Simulation summary

Ir8Ru [I4/mmm], +3% uniaxial strain parallel to [100] | MACE-MPA-0 (machine-learned potential) | average volume per atom: 15 Å³/atom